Simulation summary

compound & method & remark & result \\
\hline
tetragonal SrMoO4(001) on a tetragonal CaMoO4(001) substrate & r²SCAN+rVV10 with HSE06 band edges & - & ΔE_v (SrMoO4 relative to CaMoO4) -0.181 eV; ΔE_c (SrMoO4 relative to CaMoO4) 0.181 eV \\
B2 HoRh(110) on a CsCl-type NdZn(100) substrate & r²SCAN+rVV10 & - & ideal work of separation 2.53 J m⁻²; shortest film–substrate distance 2.43 Å; Φ(HoRh) − Φ(NdZn) -0.343 eV \\
cubic SrTiO3(110) on a monoclinic PbTi3O7(100) substrate & r²SCAN+rVV10 with HSE06 band edges & - & ΔE_v (SrTiO3 relative to PbTi3O7) -0.902 eV; ΔE_c (SrTiO3 relative to PbTi3O7) -0.853 eV \\
Ir3Ag on amorphous Al2O3 & r2SCAN meta-GGA & a learned potential made the glass; this method failed a lab check: effective work function on HfO₂ & effective metal work function 4.48 eV \\